Calculated properties

low-density a-InGaZnO4 (ρ = 5.24 g/cm³), In atom (neighbours O at 2.12, 2.14, 2.16, 2.16, 2.25 and 2.33 Å; nearest metal Ga at 3.08 Å; 4.63 Å from the defect) at an O vacancy (charge +1; the missing O was bonded to 1 In, 1 Ga and 1 Zn; nearest metals Ga at 1.7 Å, In at 2.2 Å, Zn at 3.0 Å, Zn at 3.4 Å and Zn at 3.8 Å) by r2SCAN meta-GGA (remark: a learned potential made the glass; this form is never the stable one in HSE06) => net s spin on the atom (in its PAW sphere) -0.001 electrons, net p spin on the atom (in its PAW sphere) -0.001 electrons, net d spin on the atom (in its PAW sphere) 0.000 electrons
amorphous In-Ga mixed oxide with a molar In-to-Ga ratio of 2:1, In atom (neighbours O at 2.06, 2.09, 2.17, 2.17 and 2.46 Å; nearest metal Ga at 3.11 Å; 3.68 Å from the defect) at an O vacancy holding one H (charge 0; as H on metal; the missing O was bonded to 2 In and 1 Ga; nearest metals In at 1.9 Å, In at 2.0 Å, Ga at 2.7 Å, In at 3.4 Å and In at 3.6 Å) by r2SCAN meta-GGA (remark: a learned potential made the glass; it may ionize in a larger cell; this form is never the stable one in HSE06) => net s spin on the atom (in its PAW sphere) 0.007 electrons, net p spin on the atom (in its PAW sphere) 0.015 electrons, net d spin on the atom (in its PAW sphere) 0.009 electrons
amorphous In-Ga mixed oxide with a molar In-to-Ga ratio of 1:5, O atom (neighbours Ga at 1.81 Å (which has 3 O), Ga at 1.89 Å (4 O), In at 2.36 Å (6 O); 2.26 Å from the defect) at an O vacancy (charge +1; the missing O was bonded to 3 Ga; nearest metals Ga at 1.7 Å, Ga at 1.9 Å, Ga at 2.3 Å, In at 3.5 Å and Ga at 3.7 Å) by LAK on r2SCAN geometries (remark: a learned potential made the glass; this form is never the stable one in HSE06) => net s spin on the atom (in its PAW sphere) 0.004 electrons, net p spin on the atom (in its PAW sphere) 0.089 electrons
In-Ga-Zn oxide (amorphous, 1:3:2 metal atomic ratio), Ga atom (neighbours O at 1.85, 1.86 and 1.90 Å; H at 1.62 Å; nearest metal Ga at 2.83 Å; 1.62 Å from the defect) at an O vacancy holding one H (charge 0; as H on metal; the missing O was bonded to 2 Ga and 1 Zn; nearest metals Ga at 1.8 Å, Ga at 1.9 Å, Zn at 2.6 Å, Ga at 3.5 Å and Zn at 3.6 Å) by HSE06 on r2SCAN geometries (remark: a learned potential made the glass; this form is never the stable one in HSE06) => net s spin on the atom (in its PAW sphere) 0.045 electrons, net p spin on the atom (in its PAW sphere) 0.044 electrons, net d spin on the atom (in its PAW sphere) 0.002 electrons
In-Ga-Zn oxide (amorphous, 3:2:1 metal atomic ratio), O atom (neighbours Ga at 1.86 Å (which has 3 O), In at 2.05 Å (6 O), In at 2.26 Å (6 O); 3.06 Å from the defect) at an O vacancy holding two H (charge +1; as H2; the missing O was bonded to 2 In, 1 Ga and 1 Zn; nearest metals Ga at 2.0 Å, Zn at 2.6 Å, In at 2.8 Å, In at 3.1 Å and In at 3.6 Å) by r2SCAN meta-GGA (remark: a learned potential made the glass; it may ionize in a larger cell; this form is never the stable one in HSE06) => net s spin on the atom (in its PAW sphere) 0.008 electrons, net p spin on the atom (in its PAW sphere) 0.044 electrons
amorphous In-Zn mixed oxide with a molar In-to-Zn ratio of 2:1, In atom (neighbours O at 2.06, 2.12, 2.14 and 2.38 Å; nearest metal Zn at 2.93 Å; 1.84 Å from the defect) with the most spin in its sphere at an O vacancy (charge +1; the missing O was bonded to 3 In; nearest metals In at 1.8 Å, In at 2.3 Å, In at 3.4 Å, In at 3.6 Å and In at 3.7 Å) by r2SCAN meta-GGA (remark: a learned potential made the glass; it may ionize in a larger cell; this form is never the stable one in HSE06) => net s spin on the atom (in its PAW sphere) 0.113 electrons, net p spin on the atom (in its PAW sphere) 0.073 electrons, net d spin on the atom (in its PAW sphere) 0.003 electrons
In-Ga-Zn oxide (amorphous, 3:1:1 metal atomic ratio), In atom (neighbours O at 2.09, 2.10, 2.16, 2.17 and 2.17 Å; nearest metal In at 3.22 Å; 2.23 Å from the defect) at an O vacancy (charge +1; the missing O was bonded to 2 In and 1 Ga; nearest metals Ga at 1.9 Å, In at 2.2 Å, In at 2.6 Å, In at 3.5 Å and In at 3.7 Å) by r2SCAN meta-GGA (remark: a learned potential made the glass; it may ionize in a larger cell; this form is never the stable one in HSE06) => net s spin on the atom (in its PAW sphere) 0.007 electrons, net p spin on the atom (in its PAW sphere) 0.004 electrons, net d spin on the atom (in its PAW sphere) 0.003 electrons
amorphous Ga-Zn mixed oxide with a molar Ga-to-Zn ratio of 1:5, Zn atom (neighbours O at 1.87, 1.91 and 2.00 Å; nearest metal Zn at 2.87 Å; 4.93 Å from the defect) at an O vacancy holding one H (charge 0; as H on metal; the missing O was bonded to 4 Zn; nearest metals Zn at 1.8 Å, Zn at 1.8 Å, Zn at 2.2 Å, Zn at 2.7 Å and Zn at 3.3 Å) by r2SCAN meta-GGA (remark: a learned potential made the glass; it may ionize in a larger cell; this form is never the stable one in HSE06) => net s spin on the atom (in its PAW sphere) 0.003 electrons, net p spin on the atom (in its PAW sphere) 0.001 electrons, net d spin on the atom (in its PAW sphere) 0.001 electrons
amorphous Ga-Zn mixed oxide with a molar Ga-to-Zn ratio of 1:1, Ga atom (neighbours O at 1.85, 1.90 and 1.90 Å; nearest metal Zn at 2.89 Å; 1.77 Å from the defect) with the most spin in its sphere at an O vacancy (charge +1; the missing O was bonded to 2 Ga and 2 Zn; nearest metals Ga at 1.8 Å, Ga at 1.8 Å, Zn at 2.3 Å, Zn at 2.4 Å and Zn at 3.5 Å) by LAK on r2SCAN geometries (remark: a learned potential made the glass; this form is never the stable one in HSE06) => net s spin on the atom (in its PAW sphere) 0.100 electrons, net p spin on the atom (in its PAW sphere) 0.085 electrons, net d spin on the atom (in its PAW sphere) 0.010 electrons
amorphous In-Ga mixed oxide with a molar In-to-Ga ratio of 3:1, In atom (neighbours O at 2.04, 2.06, 2.12, 2.19 and 2.32 Å; nearest metal In at 3.26 Å; 6.12 Å from the defect) at an O vacancy holding one H (charge 0; as H on metal; the missing O was bonded to 2 In and 2 Ga; nearest metals Ga at 2.0 Å, In at 2.3 Å, Ga at 2.4 Å, In at 2.4 Å and Ga at 3.4 Å) by r2SCAN meta-GGA (remark: a learned potential made the glass; it may ionize in a larger cell; this form is never the stable one in HSE06) => net s spin on the atom (in its PAW sphere) 0.004 electrons, net p spin on the atom (in its PAW sphere) 0.002 electrons, net d spin on the atom (in its PAW sphere) 0.001 electrons
amorphous Ga-Zn oxide (Ga:Zn = 5:1), Ga atom (neighbours O at 1.78, 1.84, 1.90 and 1.91 Å; nearest metal Ga at 2.92 Å; 4.43 Å from the defect) at an O vacancy (charge +1; the missing O was bonded to 3 Ga; nearest metals Ga at 1.5 Å, Ga at 1.9 Å, Ga at 2.2 Å, Ga at 3.2 Å and Ga at 3.6 Å) by LAK on r2SCAN geometries (remark: a learned potential made the glass; this form is never the stable one in HSE06) => net s spin on the atom (in its PAW sphere) 0.001 electrons, net p spin on the atom (in its PAW sphere) 0.002 electrons, net d spin on the atom (in its PAW sphere) 0.001 electrons
In-Ga-Zn oxide (amorphous, 1:3:6 metal atomic ratio), H atom (neighbours Zn at 1.81 Å (which has 5 O), Zn at 1.83 Å (4 O); nearest O at 2.18 and 2.52 Å) with the most spin in its sphere at interstitial H (charge 0; as H on metal; nearest metals Zn at 1.8 Å, Zn at 1.8 Å, Ga at 2.9 Å, Ga at 2.9 Å and Zn at 3.2 Å) by HSE06 on r2SCAN geometries (remark: a learned potential made the glass; the structure isn't a minimum in HSE06; this form is never the stable one in HSE06) => net s spin on the atom (in its PAW sphere) 0.235 electrons
amorphous-phase Ga2O3, O atom (neighbours Ga at 1.90 Å (which has 4 O), Ga at 1.91 Å (4 O), Ga at 2.00 Å (5 O); 2.62 Å from the defect) at an O vacancy (charge +1; the missing O was bonded to 3 Ga; nearest metals Ga at 1.8 Å, Ga at 1.8 Å, Ga at 1.9 Å, Ga at 3.4 Å and Ga at 3.5 Å) by LAK on r2SCAN geometries (remark: a learned potential made the glass; this form is never the stable one in HSE06) => net s spin on the atom (in its PAW sphere) 0.008 electrons, net p spin on the atom (in its PAW sphere) 0.067 electrons
amorphous In-Ga mixed oxide with a molar In-to-Ga ratio of 1:1, In atom (neighbours O at 2.07, 2.10, 2.15, 2.21 and 2.21 Å; nearest metal Ga at 3.15 Å; 2.45 Å from the defect) at an O vacancy (charge +1; the missing O was bonded to 3 In and 1 Ga; nearest metals Ga at 2.1 Å, In at 2.1 Å, In at 2.3 Å, In at 2.5 Å and Ga at 3.3 Å) by r2SCAN meta-GGA (remark: a learned potential made the glass; this form is never the stable one in HSE06) => net s spin on the atom (in its PAW sphere) 0.007 electrons, net p spin on the atom (in its PAW sphere) 0.001 electrons, net d spin on the atom (in its PAW sphere) 0.001 electrons
amorphous In-Ga-Zn oxide (In:Ga:Zn = 1:2:1), Ga atom (neighbours O at 1.83, 1.83, 1.84 and 1.86 Å; nearest metal Zn at 3.09 Å; 4.48 Å from the defect) at an O vacancy (charge +1; the missing O was bonded to 3 Ga; nearest metals Ga at 1.8 Å, Ga at 1.8 Å, Ga at 2.4 Å, Ga at 3.3 Å and Zn at 3.4 Å) by r2SCAN meta-GGA (remark: a learned potential made the glass; this form is never the stable one in HSE06) => net s spin on the atom (in its PAW sphere) 0.001 electrons, net p spin on the atom (in its PAW sphere) 0.001 electrons, net d spin on the atom (in its PAW sphere) 0.001 electrons
In-Ga-Zn oxide (amorphous, 2:3:1 metal atomic ratio), O atom (neighbours Ga at 1.84 Å (which has 3 O), In at 2.09 Å (5 O), In at 2.15 Å (6 O); 3.53 Å from the defect) at an O vacancy holding one H (charge 0; as H on metal; the missing O was bonded to 1 In and 2 Ga; nearest metals Ga at 1.9 Å, In at 1.9 Å, Ga at 2.1 Å, Ga at 3.1 Å and Ga at 3.6 Å) by LAK on r2SCAN geometries (remark: a learned potential made the glass; this form is never the stable one in HSE06) => net s spin on the atom (in its PAW sphere) 0.005 electrons, net p spin on the atom (in its PAW sphere) 0.060 electrons
amorphous Ga-Zn mixed oxide with a molar Ga-to-Zn ratio of 1:2, O atom (neighbours Ga at 1.80 Å (which has 3 O), Zn at 1.87 Å (4 O), Zn at 1.91 Å (4 O); 2.91 Å from the defect) at an O vacancy (charge +1; the missing O was bonded to 2 Ga and 1 Zn; nearest metals Ga at 1.7 Å, Zn at 1.9 Å, Zn at 2.5 Å, Ga at 3.2 Å and Zn at 3.6 Å) by HSE06 on r2SCAN geometries (remark: a learned potential made the glass; this form is never the stable one in HSE06) => net s spin on the atom (in its PAW sphere) 0.005 electrons, net p spin on the atom (in its PAW sphere) 0.051 electrons
amorphous Ga-Zn mixed oxide with a molar Ga-to-Zn ratio of 2:1, Ga atom (neighbours O at 1.80, 1.82 and 1.86 Å; nearest metal Zn at 2.97 Å; 1.78 Å from the defect) at an O vacancy (charge +1; the missing O was bonded to 2 Ga and 1 Zn; nearest metals Ga at 1.7 Å, Ga at 1.8 Å, Zn at 2.2 Å, Zn at 3.0 Å and Ga at 3.0 Å) by LAK on r2SCAN geometries (remark: a learned potential made the glass; this form is never the stable one in HSE06) => net s spin on the atom (in its PAW sphere) 0.019 electrons, net p spin on the atom (in its PAW sphere) 0.029 electrons, net d spin on the atom (in its PAW sphere) 0.013 electrons
In-Ga-Zn oxide (amorphous, 2:1:3 metal atomic ratio), In atom (neighbours O at 2.02, 2.14, 2.15, 2.20 and 2.20 Å; nearest metal Zn at 2.85 Å; 2.49 Å from the defect) at an O vacancy (charge +1; the missing O was bonded to 1 In, 1 Ga and 2 Zn; nearest metals Ga at 1.8 Å, Zn at 2.2 Å, Zn at 2.3 Å, In at 2.5 Å and Zn at 3.5 Å) by HSE06 on r2SCAN geometries (remark: a learned potential made the glass; this form is never the stable one in HSE06) => net s spin on the atom (in its PAW sphere) 0.003 electrons, net p spin on the atom (in its PAW sphere) 0.002 electrons, net d spin on the atom (in its PAW sphere) 0.003 electrons
amorphous In-Ga-Zn oxide (In:Ga:Zn = 5:1:6), Zn atom (neighbours O at 1.92, 1.93 and 2.04 Å; nearest metal In at 2.88 Å; 1.83 Å from the defect) at an O vacancy (charge +1; the missing O was bonded to 3 In and 1 Zn; nearest metals Zn at 1.8 Å, In at 2.3 Å, In at 2.5 Å, In at 2.8 Å and In at 2.9 Å) by LAK on r2SCAN geometries (remark: a learned potential made the glass; it may ionize in a larger cell; this form is never the stable one in HSE06) => net s spin on the atom (in its PAW sphere) 0.050 electrons, net p spin on the atom (in its PAW sphere) 0.045 electrons, net d spin on the atom (in its PAW sphere) 0.002 electrons
In-Ga-Zn oxide (amorphous, 1:1:2 metal atomic ratio), H atom (neighbours Zn at 1.70 Å (which has 4 O), Ga at 1.96 Å (4 O); nearest O at 2.15 and 2.32 Å) at interstitial H (charge 0; as H on metal; nearest metals Zn at 1.7 Å, Ga at 2.0 Å, Zn at 2.3 Å, Ga at 2.5 Å and Ga at 3.4 Å) by HSE06 on r2SCAN geometries (remark: a learned potential made the glass; the structure isn't a minimum in HSE06; this form is never the stable one in HSE06) => net s spin on the atom (in its PAW sphere) 0.219 electrons
In-Ga-Zn oxide (amorphous, 2:2:1 metal atomic ratio), Ga atom (neighbours O at 1.83, 1.93, 1.93, 2.00 and 2.09 Å; nearest metal In at 3.06 Å; 4.19 Å from the defect) at interstitial H (charge 0; as H on metal; nearest metals Zn at 1.7 Å, Ga at 1.9 Å, In at 2.9 Å, Ga at 3.1 Å and In at 3.1 Å) by LAK on r2SCAN geometries (remark: a learned potential made the glass; the structure isn't a minimum in HSE06; this form is never the stable one in HSE06) => net s spin on the atom (in its PAW sphere) -0.002 electrons, net p spin on the atom (in its PAW sphere) -0.001 electrons, net d spin on the atom (in its PAW sphere) 0.001 electrons
In-Ga-Zn oxide (amorphous, 2:1:1 metal atomic ratio), Zn atom (neighbours O at 1.95, 1.95 and 2.14 Å; nearest metal In at 2.77 Å; 1.69 Å from the defect) with the most spin in its sphere at an O vacancy (charge +1; the missing O was bonded to 1 In, 1 Ga and 1 Zn; nearest metals Zn at 1.7 Å, Ga at 2.0 Å, In at 2.2 Å, Ga at 2.8 Å and Zn at 3.5 Å) by LAK on r2SCAN geometries (remark: a learned potential made the glass; it may ionize in a larger cell; this form is never the stable one in HSE06) => net s spin on the atom (in its PAW sphere) 0.111 electrons, net p spin on the atom (in its PAW sphere) 0.081 electrons, net d spin on the atom (in its PAW sphere) -0.013 electrons
In-Ga-Zn oxide (amorphous, 3:1:2 metal atomic ratio), H atom (neighbours Zn at 1.74 Å (which has 4 O), In at 1.87 Å (5 O), In at 2.37 Å (5 O); nearest O at 2.60 and 2.63 Å) at an O vacancy holding one H (charge 0; as H on metal; the missing O was bonded to 2 In, 1 Ga and 1 Zn; nearest metals Zn at 1.9 Å, Ga at 2.0 Å, In at 2.1 Å, In at 2.2 Å and Ga at 3.7 Å) by r2SCAN meta-GGA (remark: a learned potential made the glass; it may ionize in a larger cell; this form is never the stable one in HSE06) => net s spin on the atom (in its PAW sphere) 0.016 electrons